DFT results

With optB88-vdW//r²SCAN+rVV10, we obtain for RuO4 adsorbed on a full inhibitor layer of (dimethylamino)dimethyl(octyl)silane (bound by SiMe2(nOct)(NMe2) + H* → SiC10H23* + C2H7N; 2.8 per nm²) on a-SiO2 slab with 4.1 surface OH per nm² (in-plane cell area 1.45 nm²) (remark: not checked against measurements; one patch of a glass that a learned potential made; the slab has a lower form) a non-dissociative adsorption energy (negative if bound) of -0.68 eV. With HSE06-D3(BJ)//r²SCAN+rVV10, we obtain for tetrakis(dimethylamido)hafnium adsorbed on a full inhibitor layer of (dimethylamino)trimethylsilane (bound by SiMe3(NMe2) + H* → SiC3H9* + C2H7N; 3.1 per nm²), less one molecule per cell, on hydroxylated (-111) surface of monoclinic HfO2 with terminal and bridging OH coverages of 2.3 and 2.3 nm⁻², respectively (in-plane cell area 1.31 nm²) (remark: not checked against measurements; the reference layer relaxed to a lower form) a non-dissociative adsorption energy (negative if bound) of -0.84 eV. With transition-state theory on r²SCAN+rVV10, we obtain for the reaction RuO4 → RuO3* + O* on clean (10-10) surface of ruthenium (0.92 nm² supercell, gas pressure 10 Pa) (remark: this method missed its lab check on sticking probabilities; a bond of the adsorbed molecule is much longer than in the gas; a higher saddle may lie on the way; other bonds change too; r2SCAN+rVV10's magnetism here may be an artefact) an Arrhenius E_a of the reaction from the adsorbed state at 250 °C of 0.60 eV, a log10 A (s⁻¹), reaction from the adsorbed state, 250 °C of 13.1, a log10 of the first-order rate constant for reaction of the adsorbed species, in s⁻¹, at 250 °C of 7.4 and a log10 of the forward rate per site in s⁻¹ at 250 °C, ignoring the reverse reaction of 4.3. With transition-state theory on rev-vdW-DF2//r²SCAN+rVV10, we obtain for the reaction Ru(EtCp)2 → C14H17Ru* + H* (by C-H scission, on the surface's metal atoms; Ru(EtCp)2 = bis(ethylcyclopentadienyl)ruthenium) at a full inhibitor layer of diethyl disulfide (bound by Et2S2 → 2 C2H5S*; 2.8 per nm²) on bare TiN(100) (1.78 nm² cell, gas at 10 Pa) (remark: not checked against measurements; from a constrained structure, not a true saddle; its electronic state is in doubt; with estimated vibrations) an Arrhenius E_a of the reaction from the adsorbed state at 250 °C of 2.77 eV, a log10 of the first-order rate constant for reaction of the adsorbed species, in s⁻¹, at 250 °C of -13.2 and a log10 of the reaction probability at 250 °C of -27.2. Calculations on the reaction Ru(EtCp)2 → C14H17Ru* + H* (by C-H scission; Ru(EtCp)2 = bis(ethylcyclopentadienyl)ruthenium) at a full inhibitor layer of imidazole (bound by imidazole → C3H3N2* + ½ H2; 6.1 per nm²), less one molecule per cell, on clean (111) surface of copper (1.48 nm² supercell, gas pressure 10 Pa) with transition-state theory on optB88-vdW//r²SCAN+rVV10 (remark: not checked against measurements; assumes that the H is carried off; with estimated vibrations) yield a log10 of the net rate per site in s⁻¹ at 150 °C, ignoring competing reactions of -16.3, a log10 of the net rate per site in s⁻¹ at 250 °C, ignoring competing reactions of -13.3 and a log10 of the net rate per site in s⁻¹ at 350 °C, ignoring competing reactions of -11.2. With transition-state theory on rev-vdW-DF2//r²SCAN+rVV10, we obtain for MoCl5 adsorbed on a full inhibitor layer of phenol (bound by phenol → C6H5O* + ½ H2; 2.7 per nm²), less one molecule per cell, on bare W(110) (1.48 nm² cell) (remark: not checked against measurements; with estimated vibrations) a k_B T² d ln k_des/dT for molecular desorption at 400 °C of 4.04 eV, a common logarithm of k_des in s⁻¹ for the molecularly adsorbed species leaving intact at 250 °C of -20.3, a common logarithm of k_des in s⁻¹ for the molecularly adsorbed species leaving intact at 400 °C of -11.6 and a common logarithm of k_des in s⁻¹ for the molecularly adsorbed species leaving intact at 550 °C of -6.1. With transition-state theory on rev-vdW-DF2//r²SCAN+rVV10, we obtain for bis(ethylcyclopentadienyl)ruthenium adsorbed on a full inhibitor layer of butylphosphonic acid (bound by BuPO3H2 + OH* → PC4H10O3* + H2O; 3.4 per nm²) on amorphous MoO3 with 4.1 OH per nm² (a model of molybdenum's native oxide) (1.46 nm² cell, gas at 10 Pa) (remark: not checked against measurements; one patch of a glass that a learned potential made; with estimated vibrations) a log10 θ_eq of the intact molecule at 250 °C, neglecting reactions of -9.4. Calculations on the reaction [C4H9O3P]* + Ru(tmm)(CO)3 → [C4H9O3P]Ru(tmm)(CO)2* + CO (Ru(tmm)(CO)3 = tricarbonyl(trimethylenemethane)ruthenium) at a full inhibitor layer of butylphosphonic acid (bound by BuPO3H2 → PC4H10O3* + H*; 2.8 per nm²), less one molecule per cell, on wurtzite CoO(0001) with 5.7 bridging OH per nm² (a model of cobalt's native oxide) (1.40 nm² cell, gas at 10 Pa) with transition-state theory on optB88-vdW//r²SCAN+rVV10 (remark: not checked against measurements; an unconfirmed saddle; this method nearly closes the oxide's gap; with estimated vibrations) yield a log10 of the net rate per site in s⁻¹ at 150 °C, ignoring competing reactions of -9.5, a log10 of the net rate per site in s⁻¹ at 250 °C, ignoring competing reactions of -7.6 and a log10 of the net rate per site in s⁻¹ at 350 °C, ignoring competing reactions of -6.5. Calculations on the reaction Ru(acac)2(CO)2 → Ru(acac)2(CO)* + CO (Ru(acac)2(CO)2 = bis(acetylacetonato)dicarbonylruthenium) on a-Si3N4 with 4.3 NH2/nm² and 4.3 NH/nm² (in-plane cell area 2.33 nm²) with r²SCAN+rVV10 (remark: this method missed its lab check on barriers; its edge-sharing tetrahedra may be unusually reactive; one patch of a glass that a learned potential made; the saddle may be that of another motion; the slab has a lower form) yield a surface reaction barrier starting from the adsorbed state of 2.03 eV and an apparent activation energy relative to the separated reactants of 0.99 eV.